Simulation summary

We ran PET-OMAD-S (machine-learned potential) on K2TaNbO6 (potassium tantalum niobium oxide) (space group Fm-3m) and found that its G_VRH is 115.4 GPa, its E_VRH is 286.7 GPa, its elastic stiffness coefficient c11 is 408.7 GPa, its elastic stiffness coefficient c12 is 73.72 GPa, its elastic stiffness coefficient c44 is 89.58 GPa and its Poisson's ratio (Hill) is 0.242.

We ran GFN1-xTB (tight binding) on TiMoS4 (titanium molybdenum sulfide) (space group P-6m2) (remark: doubtful: it relaxed to a cell whose proportions differ from the given one's by over 8%) and found that its G_VRH is 18.63 GPa, its E_VRH is 50.12 GPa, its elastic stiffness coefficient c11 is 139.0 GPa, its elastic stiffness coefficient c12 is 49.69 GPa and its elastic stiffness coefficient c13 is 15.07 GPa.

We ran SevenNet-l3i5 (machine-learned potential) on the La-Al-Pb compound LaAl2Pb2 (space group P-3m1) and found that its G_VRH is 15.20 GPa, its E_VRH is 41.19 GPa, its elastic stiffness coefficient c11 is 70.95 GPa, its elastic stiffness coefficient c12 is 42.32 GPa, its elastic stiffness coefficient c13 is 33.64 GPa and its elastic stiffness coefficient c33 is 67.00 GPa.

When Cd2 Hg1 S2 Se1 (space group P3m1) is calculated with Stillinger-Weber (force field), the G_VRH is 32.11 GPa, the E_VRH is 81.45 GPa, the elastic stiffness coefficient c11 is 104.0 GPa, the elastic stiffness coefficient c12 is 36.20 GPa, the elastic stiffness coefficient c13 is 34.41 GPa and the elastic stiffness coefficient c33 is 109.7 GPa.

We ran PET-OMat-S (machine-learned potential) on Ti3WSi8 (titanium tungsten silicide) (space group Cm) and found that its G_VRH is 81.27 GPa and its E_VRH is 204.4 GPa.

We ran GFN1-xTB (tight binding) on Ge1 Ni4 Si3 (space group Pm) (remark: doubtful: it relaxed to a cell whose proportions differ from the given one's by over 8%) and found that its G_VRH is 24.32 GPa and its E_VRH is 66.97 GPa.

When Ge1 Pd2 Si1 (space group P4mm) is calculated with PET-OMat-S (machine-learned potential), the G_VRH is 39.88 GPa, the E_VRH is 108.8 GPa, the Poisson's ratio (Hill) is 0.364, the polycrystalline P-wave velocity is 4.687 km s⁻¹, the isotropic aggregate V_S is 2.164 km s⁻¹ and the elastic-constant Debye temperature T_D is 292.4 K.

When Mn2CoO3 (manganese cobalt oxide) (space group P-3m1) is calculated with SevenNet-0 (machine-learned potential), the G_VRH is 44.96 GPa, the E_VRH is 120.2 GPa, the elastic stiffness coefficient c11 is 199.5 GPa, the elastic stiffness coefficient c12 is 107.5 GPa, the elastic stiffness coefficient c13 is 80.82 GPa and the elastic stiffness coefficient c33 is 176.8 GPa.

We ran PET-MAD-S 1.6 (machine-learned potential) on BeHgS2 (beryllium mercury sulfide) (space group P4/mmm) and found that its G_VRH is 36.85 GPa, its E_VRH is 96.81 GPa, its elastic stiffness coefficient c11 is 142.2 GPa, its elastic stiffness coefficient c12 is 51.62 GPa, its elastic stiffness coefficient c13 is 62.31 GPa and its elastic stiffness coefficient c33 is 143.6 GPa.

We ran PET-OMat-S (machine-learned potential) on In1 Li5 N2 Te1 (space group P4/mmm) and found that its G_VRH is 25.67 GPa, its E_VRH is 64.18 GPa, its elastic stiffness coefficient c11 is 59.42 GPa, its elastic stiffness coefficient c12 is 26.86 GPa, its elastic stiffness coefficient c13 is 23.03 GPa and its elastic stiffness coefficient c33 is 144.3 GPa.

When ScGaN2 (scandium gallium nitride) (space group P3m1) is calculated with PET-OMAD-S (machine-learned potential), the G_VRH is 58.96 GPa, the E_VRH is 157.0 GPa, the elastic stiffness coefficient c11 is 247.2 GPa, the elastic stiffness coefficient c12 is 110.1 GPa, the elastic stiffness coefficient c13 is 118.8 GPa and the elastic stiffness coefficient c33 is 208.7 GPa.

When NaAuSe (sodium gold selenide) (space group P4/nmm) is calculated with PBEsol (remark: doubtful), the G_VRH is 14.04 GPa, the E_VRH is 38.04 GPa, the elastic stiffness coefficient c11 is 66.56 GPa, the elastic stiffness coefficient c12 is 30.50 GPa, the elastic stiffness coefficient c13 is 33.28 GPa and the elastic stiffness coefficient c33 is 64.57 GPa.

When C1 Si5 (space group I-4m2) is calculated with GFN1-xTB (tight binding), the G_VRH is 57.91 GPa, the E_VRH is 148.5 GPa, the elastic stiffness coefficient c11 is 203.8 GPa, the elastic stiffness coefficient c12 is 58.62 GPa, the elastic stiffness coefficient c13 is 83.62 GPa and the elastic stiffness coefficient c33 is 164.8 GPa.

We ran PBE on wurtzite CdO (space group P63mc) and found that its G_VRH is 18.83 GPa, its E_VRH is 52.90 GPa, its energy difference ΔE vs. the rock salt (B1) structure is 5.04 meV atom⁻¹, its Poisson's ratio (Hill) is 0.404, its polycrystalline P-wave velocity is 4.338 km s⁻¹ and its isotropic aggregate V_S is 1.738 km s⁻¹.

When Cu1 Ga1 S1 Se1 (space group Aem2) is calculated with PET-OMAD-S (machine-learned potential), the G_VRH is 28.90 GPa, the E_VRH is 76.51 GPa, the highest Γ-point phonon frequency of the simulation cell is 366.6 1/cm, the ΔE relative to the I212121 configuration is 31.86 meV atom⁻¹, the Poisson's ratio (Hill) is 0.323 and the polycrystalline P-wave velocity is 4.663 km s⁻¹.

When Ca2MgPbGe2 (calcium magnesium lead germanide) (space group P-4m2) is calculated with PBE, the G_VRH is 12.35 GPa, the E_VRH is 33.29 GPa, the elastic stiffness coefficient c11 is 49.77 GPa, the elastic stiffness coefficient c12 is 41.75 GPa, the elastic stiffness coefficient c13 is 18.55 GPa and the elastic stiffness coefficient c33 is 70.87 GPa.